Simulation summary

Cs2HfCl6 (space group Fm-3m), S substituting for Cl, 1 in 24 by MACE-MPA-0 (machine-learned potential) -> substitution energy E_sub 2.2 eV
Pd2Si (space group P-62m) by DFT-PBE -> electronic DOS in a window of about ±0.2 eV centered on the Fermi energy 0.215 states/eV per atom
B1 H1 In1 K1 O9 P2 (space group #2) by SevenNet-l3i5 (machine-learned potential) -> formation energy per atom -2.1 eV per atom
(11-20)-oriented Mo1 P2 Zr1 surface (space group #187), slab thickness = 4.9 Å by DFT-PBE -> electronic DOS in a window of about ±0.2 eV centered on the Fermi energy 0.497 states/eV per atom
SiC (space group P63/mmc), (10-10) surface, 12.5 Å film by PBE+D3(BJ) (remark: doubtful: it includes the strain energy of another functional's geometry) -> E_surf 3.7 J/m2; vs expt.: SiC (hexagonal, P63mc): mean surface energy = 3 J/m²
Mo1 O3 (space group #129) by SevenNet-0 (machine-learned potential) -> K0 85 GPa
Mo1 P4 Ta2 W1 (space group #38), neutral C interstitial defect, 24-atom supercell, referenced to the pure elements by DFT-PBEsol -> formation energy E_f 3.5 eV
La1 O3 Y1 (space group #156) by SevenNet-l3i5+D3(BJ) (machine-learned potential) -> formation energy per atom -3.5 eV per atom
Cs1 Mn2 P2 (space group #139) by MACE-MPA-0 (machine-learned potential) -> formation energy per atom -0.5 eV per atom
(0001)-oriented Bi1 Li3 surface (space group #194), slab thickness = 12.7 Å by SCAN -> electron affinity χ 2.1 eV
2H-SnS2 (space group P-3m1), under -1.6% of biaxial strain in the (0001) plane by PBE+D3(BJ) -> calculated largest eigenvalue gap in the neighborhood of the Fermi level 1.378 eV, calculated energy separation between the highest filled and lowest empty states 1.378 eV; vs expt.: unstrained SnS2 (P-3m1): band gap = 2.31 eV
Pb3 S2 Se2 Sn1, two-dimensional (2D) nanosheet by WC (remark: doubtful: it includes the strain energy of another functional's geometry) -> formation energy per atom -0.4 eV per atom
GeSi4C4Sn (space group P3m1), N substituting for C (site 1 of 4), 1 in 12 by DFT-PBE -> electronic DOS in a window of about ±0.4 eV centered on the Fermi energy 0.190 states/eV per atom
(110)-oriented As4 Mo5 surface (space group #87), slab thickness = 20.3 Å by DFT-r2SCAN (remark: doubtful: it includes the strain energy of another functional's geometry) -> E_surf 1.1 J/m2
(010)-oriented As1 Ga1 In2 Sb2 surface (space group #44), slab thickness = 6.7 Å by DFT-HSE06 -> electron affinity χ 4.4 eV
(11-20)-oriented C1 N1 Na1 O1 surface (space group #160), slab thickness = 8.6 Å by DFT-r2SCAN -> IP 6.4 eV
Ca2 Ga1 Sn1 (space group #38) by DFT (LDA) -> electronic DOS in a window of about ±0.2 eV centered on the Fermi energy 0.321 states/eV per atom, Fermi velocity averaged over the Fermi surface 4.342 10⁵ m/s
(11-20)-oriented Bi1 Sb1 surface (space group #160), slab thickness = 11.2 Å by DFT (LDA) -> electron affinity χ 4.5 eV
(100)-oriented Hf1 O2 surface (space group #137), slab thickness = 8.8 Å by DFT-r2SCAN -> electron affinity χ 1.6 eV; vs expt.: Hf1 O2 (phase not stated): electron affinity = 2.7 eV
ScCuS2 (space group P3m1), neutral Cu vacancy, 36-atom cell, from the pure elements by DFT-PBE -> formation energy E_f 0.4 eV
N2 Ti3 (space group #167) by PET-OMat-S (machine-learned potential) -> cell volume per atom 11 A^3/atom
(110)-oriented Al1 O4 Ta1 surface (space group #109), slab thickness = 9.2 Å by DFT-PBE -> IP 7.9 eV
(010)-oriented Al1 As1 In1 P1 surface (space group #9), slab thickness = 12.2 Å by HSE06@PBE -> IP 5.7 eV
Ge3 N8 Si3 (space group #174), neutral missing N atom (next to 2 Ge and 1 Si), 28-atom supercell, referenced to the pure elements by DFT-PBE (remark: doubtful: it includes the strain energy of another functional's geometry) -> formation energy E_f 3.1 eV